First-principles data

V₂O₈S (space group Pnma)
functional: hybrid DFT (HSE06)
calculated Eg^dir: 2.45 eV
calculated band gap with SOC: 2.45 eV